First-principles data

Task: estimate the mBJ result for GaZnAlO4 [R3m].
Answer: calculated min. direct gap 3.562 eV

Q: What does HSE03 give for MgZnGe2O6 [R3] (using the MgZnSn2O6 cell parameters)?
A: The calculated min. direct gap is 2.985 eV.